Calculated properties

Calculations on a neutral O-site vacancy (site 4 of 4) in hafnium titanate (P21) (24-atom host supercell, chemical potentials taken from the elemental phases) with r²SCAN+rVV10 (remark: doubtful: it includes the strain energy of another functional's geometry) yield a formation energy of 5.7 eV. With GGA-PBE, we obtain for substitutional Ge on the Ga site in CsCl-type GaCo (1 of 16 replaced) a lattice parameter a of 2.893 angstrom, an average nearest-neighbor distance at the 8-coordinate dopant site of 2.466 angstrom and a ΔV/V (per-atom volumes) of 0.196 %.